Simulation summary

| crystal | symmetry | method | mean interband ε2 from 800 to 2500 nm |
|---|---|---|---|
| Au6 Cu5 Zn1 | P2/m | r2SCAN | 7.3 |